| compound | symmetry | system | functional | result |
|---|---|---|---|---|
| L10 FePt | - | Cd incorporated on the Pt sublattice, 1 of 16 replaced | DFT (PBEsol) | density of states within about 0.4 eV of the Fermi level 0.767 states/eV per atom; spin polarisation near the Fermi level -36.67 %; largest spin moment on one atom 2.906 μB |
| Ti2Ir2Co2ZnGa | P-4m2 | Hf substituting for Ti (site 2 of 2), 1 in 8 | r2SCAN meta-GGA | density of states within about 0.4 eV of the Fermi level 0.351 states/eV per atom; spin polarisation near the Fermi level 47.10 %; net spin moment of the cell 4.639 μB; largest spin moment on one atom 1.131 μB |
| Rb2MgClBr3 | #71 | (100) facet, 12.5 Å slab | DFT (PBEsol) | surface energy 0.19 J/m² |
| CoSb2-type RhP2 | - | - | evGW0@r²SCAN | median energy of the optical transitions 4.175 eV |